Computed values

Task: estimate the HSE06 on r2SCAN geometries result for a Zn atom (bonded to 4 O; 3.31 Å from the defect) at an O vacancy (charge 0; the missing O was bonded to 1 In, 1 Ga and 2 Zn; nearest metals Zn at 1.4 Å, Zn at 1.7 Å, In at 2.3 Å, Ga at 2.7 Å and Ga at 3.1 Å) in amorphous InGaZnO4 (cooled at 3 K/ps) (remark: such values missed their lab check; a learned potential made the glass; includes a lasting rearrangement of the glass).
Answer: ⁶⁷Zn C_Q -28.4 MHz